Simulation summary

hexagonal Cd3S2Se (space group #186), (10-10)-oriented surface, film thickness 7.3 Å; DFT-HSE06; theoretical band gap: 2.35 eV
monoclinic hafnium niobium titanium oxide HfNb2TiO8 (space group #5), neutral V_O defect (next to 1 Hf and 2 Nb), 36-atom supercell, referenced to the pure elements; SevenNet-l3i5 (machine-learned potential) (remark: doubtful: this method may have relaxed the cell to another structure than the given one); formation energy: 5.07 eV
trigonal In3Al3P5Sb (space group #156), Ge_Al defect (site 2 of 3), 1 in every 12 substituted; DFT-r2SCAN; lattice constant a: 4.091 Å; lattice constant c: 20.28 Å; mean distance from the doped site to its 4 nearest neighbours: 2.585 Å; change in volume per atom: 0.498 %
monoclinic calcium phosphide CaP4 (space group #14); vdW-DF3-opt2; mean electron effective mass: 0.71 m_e
orthorhombic ordered Sc0.5In0.5N (space group #26), (0 1 0)-oriented surface, film thickness 18.3 Å; HISS; electron affinity: 3.33 eV
hexagonal yttrium palladium zinc silicide Y3PdZn3Si2 (space group #189), (10-10)-oriented surface, film thickness 11.7 Å; DFT (LDA) (remark: doubtful: it includes the strain energy of another functional's geometry); surface energy: 1.62 J/m2
trigonal intermetallic TaMo5 (space group #164), (11-20)-oriented surface, film thickness 8.9 Å; BEEF-vdW; work function: 4.76 eV
hexagonal intermetallic SrAg3Ga2 (space group #191), neutral Sr_i defect, 36-atom supercell, referenced to the pure elements; DFT-r2SCAN; formation energy: 2.13 eV
tetragonal lanthanum platinum aluminum silicide LaPt2AlSi (space group #129), neutral Al_Pt defect (5-fold site), supercell of 40 atoms; WC; density of states within about 0.4 eV of the Fermi level: 0.616 states/eV per atom
trigonal intermetallic Au5Cu3Sn8 (space group #156), Pb_Sn defect (site 6 of 8), 1 in every 24 substituted; r2SCAN+SOC; density of states within about 0.4 eV of the Fermi level: 0.331 states/eV per atom
tetragonal intermetallic Zr4NiGa (space group #97), (1 0 0)-oriented surface, film thickness 13.3 Å; DFT-HSE06; work function: 3.05 eV
Hf4S4TeSe3, sheet; PET-MAD-S 1.6 (machine-learned potential); energy of mixing from HfSTe and HfSSe as such sheets: 0.297 meV/atom
cubic zirconium indium nitride Zr6In2N (space group #225); PET-OMAD-S (machine-learned potential); longitudinal speed of sound in a polycrystal: 4.770 km/s; transverse speed of sound in a polycrystal: 2.367 km/s; elastic Debye temperature: 293.6 K
AlNbO4 (space group C2/c); DFT-r2SCAN; bulk modulus: 229 GPa
orthorhombic intermetallic FrPbBi (space group #44), (0 1 0)-oriented surface, film thickness 10.8 Å; DFT-HSE06; theoretical smallest direct gap: 0.927 eV
W2VSnS8 (space group Imm2); rVV10; volume: 19.7 Å³/atom
hexagonal hafnium tantalum germanide Hf3Ta2Ge3 (space group #193), Pb_Ge defect, 1 in every 12 substituted; DFT-PBEsol; density of states within about 0.4 eV of the Fermi level: 0.543 states/eV per atom
monoclinic iron fluoride FeF2 (space group #12), (1 1 0)-oriented surface, film thickness 12.0 Å; DFT-r2SCAN (remark: not the ground state); largest spin moment on one atom: 3.794 μB
monoclinic Ga5AlAsSb5 (space group #6), Ge_Ga defect (site 5 of 5), 1 in every 20 substituted; DFT-r2SCAN; lattice constant a: 7.444 Å; lattice constant b: 4.304 Å; lattice constant c: 10.51 Å; mean distance from the doped site to its 4 nearest neighbours: 2.651 Å; change in volume per atom: 0.619 %
tetragonal intermetallic Sc2Pt9Zn (space group #123), neutral V_Pt defect (site 2 of 4), 24-atom supercell, referenced to the pure elements; DFT-HSE06 (remark: doubtful: it includes the strain energy of another functional's geometry); formation energy: 1.95 eV
monoclinic zirconium titanium molybdenum carbide Zr3TiMoC5 (space group #8), neutral V_C defect (site 5 of 5), supercell of 30 atoms; DFT-r2SCAN; density of states within about 0.4 eV of the Fermi level: 0.219 states/eV per atom
rhombohedral intermetallic PdAu2Sn3 (space group #167), Ga_Sn defect, 16.7% Ga doping; HISS; density of states within about 0.4 eV of the Fermi level: 0.281 states/eV per atom
SrMg3SnN4 (space group Cm), neutral Mg vacancy (site 3 of 3), 27-atom cell; DFT-r2SCAN; theoretical widest gap near the Fermi level: 0.658 eV; theoretical gap between filled and empty levels: 0.000 eV
Zr2WGe2 (space group P4/mbm); r2SCAN+SOC; density of states within about 0.4 eV of the Fermi level: 0.307 states/eV per atom